Sc6ZrSe8 in Fm-3m | r²SCAN | bulk modulus 79 GPa
Co2Pt3 in No. 139 | r²SCAN | mean interband ε2 from 800 to 2500 nm 47
MnPtSbO6 in C2/c | HSE | sizes of the largest moments within atomic spheres (Mn) 3.45 μB
ordered ScBr0.5Cl1.5 in No. 12 | r²SCAN+rVV10 | net magnetic moment 0.00 μB/atom